Computed values

* a free-standing (001) film of 6 cation layers cut from antipolar orthorhombic (Pbca) Hf0.5Zr0.5O2, indexed on a 10.0 × 5.2 × 5.1 Å cell, Hf and Zr in alternate planes, with 5 H2O taken up on each face per 53 Å² cell: LDA on r2SCAN+rVV10 geometries (remark: the same calculation in r2SCAN+rVV10 missed its lab check) surface energy (mean of both faces, relative to the crystal and free H2O at 0 K) -0.90 J/m^2, E_ads per H2O on the clean slab (negative if exothermic) -1.916 eV
* unsupported (101) nanosheet comprising 8 cationic layers of orthorhombic Pca21-ZrO2, in-plane lattice biaxially strained by +1.5%, c is the polar axis, negative face decorated with H⁺ and positive face with OH⁻, each at 1 per 38 Å²: r2SCAN on r2SCAN+rVV10 geometries (remark: not checked against measurements) surface energy (mean of both faces, relative to the equally strained crystal and free H2O at 0 K) 1.22 J/m^2, energy relative to the bulk monoclinic (P21/c) phase without strain and free H2O at 0 K 424.0 meV per cation, bulk energy difference ΔE (equally strained parent crystal minus unstrained monoclinic P21/c) 61.4 meV per cation, formation energy per pair of surface charges from the clean film and H2O (negative when energetically favoured) -2.978 eV
* isolated slab with 6 metal-atom layers built from bulk non-polar Pbcn HfO2 in the (110) orientation, Miller indices referred to a 4.9 × 5.7 × 5.2 Å cell, clean surface: PBEsol on r2SCAN+rVV10 geometries (remark: not checked against measurements) surface energy (mean of both faces) 1.47 J/m^2, energy with respect to the bulk monoclinic (P21/c) phase 433.0 meV per cation, ΔE_bulk of the parent phase relative to the m-phase (P21/c) 133.1 meV per cation, magnitude of the vacuum-level step across the film 0.00 eV